compound & space group & case & functional & min. optical phonon freq. at Γ (imag. as negative) [cm^-1] \\
\hline
Na$_{2}$AgCl$_{3}$ & Immm, No. 71 & +2% biaxial strain in (001), no Poisson relaxation & HSE06 & 48.07 \\